{"formula": "BaSrTi2O6", "sg": "C2/c", "xc": "r2SCAN meta-GGA", "electron polaron migration barrier [eV]": 0.23}
{"formula": "monoclinic sodium orthoniobate", "sg": "P2/c", "xc": "r2SCAN meta-GGA", "electron polaron migration barrier [eV]": 0.04}